Calculated properties

tetragonal ordered YIn$_{0.5}$Al$_{0.5}$ (space group P4/mmm) by r²SCAN => n(Al 3p) per atom summed over filled states 2.2, occupied Al 3p band centre relative to E$_F$ -2.25 eV
monoclinic Ag$_2$Mg(SeO$_3$)$_2$ (space group C2/m) by r²SCAN => n(Ag 4d) per atom summed over filled states 9.9, centroid of the occupied Ag 4d PDOS (E$_{VBM}$ = 0) -1.98 eV, n(Se 4p) per atom summed over filled states 2.2, centroid of the occupied Se 4p PDOS (E$_{VBM}$ = 0) -5.41 eV, n(O 2p) per atom summed over filled states 5.0, centroid of the occupied O 2p PDOS (E$_{VBM}$ = 0) -3.23 eV
Ca3Ir2Ga3 (space group Pnma) by r²SCAN => n(Ir 5d) per atom summed over filled states 8.3, occupied Ir 5d band centre relative to E$_F$ -2.65 eV, n(Ga 4s) per atom summed over filled states 1.4, occupied Ga 4s band centre relative to E$_F$ -6.60 eV, n(Ga 4p) per atom summed over filled states 2.5, occupied Ga 4p band centre relative to E$_F$ -2.62 eV
orthorhombic LuCu$_2$ (space group Imma) by r²SCAN => n(Lu 5d) per atom summed over filled states 2.3, occupied Lu 5d band centre relative to E$_F$ -2.62 eV, n(Lu 4f) per atom summed over filled states 14, occupied Lu 4f band centre relative to E$_F$ -5.04 eV, n(Cu 3d) per atom summed over filled states 9.7, occupied Cu 3d band centre relative to E$_F$ -3.33 eV
CsK2SbS4 (space group I-42m) by r²SCAN+rVV10 => n(Cs 5p) per atom summed over filled states 6.0, centroid of the occupied Cs 5p PDOS (E$_{VBM}$ = 0) -7.31 eV, n(K 3p) per atom summed over filled states 6.0, centroid of the occupied K 3p PDOS (E$_{VBM}$ = 0) -12.57 eV, n(Sb 5s) per atom summed over filled states 1.3, centroid of the occupied Sb 5s PDOS (E$_{VBM}$ = 0) -10.00 eV
tetragonal BaAuZn$_2$Sn (space group I4mm) by r²SCAN => n(Ba 5p) per atom summed over filled states 6.0, occupied Ba 5p band centre relative to E$_F$ -13.62 eV, n(Au 5d) per atom summed over filled states 9.8, occupied Au 5d band centre relative to E$_F$ -4.67 eV, n(Zn 3d) per atom summed over filled states 10, occupied Zn 3d band centre relative to E$_F$ -7.40 eV
monoclinic MnScSe$_3$ (space group C2/m) by r²SCAN => n(Mn 3d) per atom summed over filled states 5.3, centroid of the occupied Mn 3d PDOS (E$_{VBM}$ = 0) -3.25 eV, n(Sc 3d) per atom summed over filled states 1.7, n(Se 4p) per atom summed over filled states 4.7, centroid of the occupied Se 4p PDOS (E$_{VBM}$ = 0) -2.56 eV
CaYMg14 (space group P4/mmm) by r²SCAN => n(Y 4d) per atom summed over filled states 3.2, occupied Y 4d band centre relative to E$_F$ -1.23 eV
trigonal CsCaYI$_6$ (space group P-31c) by r²SCAN+rVV10 => n(Cs 5p) per atom summed over filled states 6.0, centroid of the occupied Cs 5p PDOS (E$_{VBM}$ = 0) -6.96 eV, n(Y 4d) per atom summed over filled states 1.7, n(I 5p) per atom summed over filled states 5.5, centroid of the occupied I 5p PDOS (E$_{VBM}$ = 0) -0.94 eV
orthorhombic K$_2$Ag$_2$Au (space group Immm) by r²SCAN => n(K 3p) per atom summed over filled states 6.0, occupied K 3p band centre relative to E$_F$ -15.35 eV, n(Ag 4d) per atom summed over filled states 9.9, occupied Ag 4d band centre relative to E$_F$ -4.63 eV, n(Au 5d) per atom summed over filled states 9.9, occupied Au 5d band centre relative to E$_F$ -4.01 eV
orthorhombic CsGaCl$_4$ (space group Pnma) by r²SCAN+rVV10 => n(Cs 5p) per atom summed over filled states 6.0, centroid of the occupied Cs 5p PDOS (E$_{VBM}$ = 0) -5.53 eV, n(Ga 4s) per atom summed over filled states 0.8, centroid of the occupied Ga 4s PDOS (E$_{VBM}$ = 0) -7.35 eV, n(Ga 4p) per atom summed over filled states 1.5, n(Cl 3p) per atom summed over filled states 5.5
orthorhombic Mg$_2$Cu$_2$Al (space group Immm) by r²SCAN => n(Cu 3d) per atom summed over filled states 9.8, occupied Cu 3d band centre relative to E$_F$ -3.52 eV, n(Al 3p) per atom summed over filled states 3.3, occupied Al 3p band centre relative to E$_F$ -3.03 eV
monoclinic Tl$_3$La$_2$ScS$_6$ (space group C2/m) by r²SCAN+rVV10 => n(Tl 6s) per atom summed over filled states 1.9, centroid of the occupied Tl 6s PDOS (E$_{VBM}$ = 0) -4.48 eV, n(Tl 6p) per atom summed over filled states 0.9, n(La 5d) per atom summed over filled states 1.7, n(La 4f) per atom summed over filled states 0.2, centroid of the occupied La 4f PDOS (E$_{VBM}$ = 0) -1.79 eV
tetragonal Sr$_2$YPt$_4$Ge$_3$ (space group P-4m2) by r²SCAN => n(Ge 4p) per atom summed over filled states 3.1, occupied Ge 4p band centre relative to E$_F$ -3.50 eV
triclinic C$_{12}$H$_{10}$BiI$_3$N$_2$ (space group P-1) by r²SCAN+rVV10 => n(N 2p) per atom summed over filled states 3.5, centroid of the occupied N 2p PDOS (E$_{VBM}$ = 0) -4.80 eV, n(H 1s) per atom summed over filled states 0.7, centroid of the occupied H 1s PDOS (E$_{VBM}$ = 0) -6.11 eV, n(C 2p) per atom summed over filled states 2.8, centroid of the occupied C 2p PDOS (E$_{VBM}$ = 0) -5.13 eV
orthorhombic Mg$_5$ZrIr$_6$ (space group Cmmm) by r²SCAN => n(Zr 4d) per atom summed over filled states 3.1, occupied Zr 4d band centre relative to E$_F$ -3.09 eV, n(Ir 5d) per atom summed over filled states 8.4, occupied Ir 5d band centre relative to E$_F$ -2.23 eV
monoclinic CaAg$_2$In$_2$ (space group C2/m) by r²SCAN => n(Ag 4d) per atom summed over filled states 9.8, occupied Ag 4d band centre relative to E$_F$ -5.24 eV, n(In 5s) per atom summed over filled states 1.3, occupied In 5s band centre relative to E$_F$ -5.61 eV, n(In 5p) per atom summed over filled states 2.6, occupied In 5p band centre relative to E$_F$ -2.51 eV
tetragonal EuFe$_4$Al$_8$ (space group I4/mmm) by r²SCAN => n(Eu 5d) per atom summed over filled states 2.4, occupied Eu 5d band centre relative to E$_F$ -2.87 eV, n(Eu 4f) per atom summed over filled states 6.7, occupied Eu 4f band centre relative to E$_F$ -0.40 eV, n(Fe 3d) per atom summed over filled states 6.9, occupied Fe 3d band centre relative to E$_F$ -2.33 eV
FeCo2 (space group P-3m1) by r²SCAN => n(Fe 3d) per atom summed over filled states 6.7, occupied Fe 3d band centre relative to E$_F$ -3.35 eV, n(Co 3d) per atom summed over filled states 7.7, occupied Co 3d band centre relative to E$_F$ -3.13 eV
C14H16N2NiO6 (space group P21/c) by r²SCAN+rVV10 => n(C 2p) per atom summed over filled states 2.7, centroid of the occupied C 2p PDOS (E$_{VBM}$ = 0) -5.78 eV, n(O 2p) per atom summed over filled states 4.8, centroid of the occupied O 2p PDOS (E$_{VBM}$ = 0) -4.37 eV
monoclinic Ba$_3$La$_2$UAs$_6$ (space group C2/m) by r²SCAN+rVV10 => n(Ba 5p) per atom summed over filled states 6.0, centroid of the occupied Ba 5p PDOS (E$_{VBM}$ = 0) -12.80 eV, n(La 5d) per atom summed over filled states 1.9, n(La 4f) per atom summed over filled states 0.2, centroid of the occupied La 4f PDOS (E$_{VBM}$ = 0) -0.76 eV, n(U 6d) per atom summed over filled states 2.9
Chevrel-phase EuMo$_6$Se$_8$ by r²SCAN => n(Eu 5d) per atom summed over filled states 1.4, n(Eu 4f) per atom summed over filled states 6.8, occupied Eu 4f band centre relative to E$_F$ -0.30 eV, n(Mo 4d) per atom summed over filled states 5.2, occupied Mo 4d band centre relative to E$_F$ -2.45 eV, n(Se 4p) per atom summed over filled states 4.4
monoclinic Li$_3$PaTe$_4$ (space group P2/c) by r²SCAN+rVV10 => n(Pa 6d) per atom summed over filled states 2.9, n(Pa 5f) per atom summed over filled states 1.7, centroid of the occupied Pa 5f PDOS (E$_{VBM}$ = 0) -0.97 eV, n(Te 5s) per atom summed over filled states 1.7, centroid of the occupied Te 5s PDOS (E$_{VBM}$ = 0) -10.14 eV, n(Te 5p) per atom summed over filled states 4.6
orthorhombic AgHfF$_5$ (space group Immm) by r²SCAN => n(Ag 4d) per atom summed over filled states 10, centroid of the occupied Ag 4d PDOS (E$_{VBM}$ = 0) -0.79 eV, n(Hf 5d) per atom summed over filled states 1.4, centroid of the occupied Hf 5d PDOS (E$_{VBM}$ = 0) -5.51 eV, n(F 2p) per atom summed over filled states 5.6, centroid of the occupied F 2p PDOS (E$_{VBM}$ = 0) -4.57 eV